Calculated properties

Calculations on hexagonal RbAu₄In₆ (P-6m2) with DFT-r2SCAN (remark: doubtful) yield a density of states within about 0.4 eV of the Fermi level of 0.304 states/eV per atom.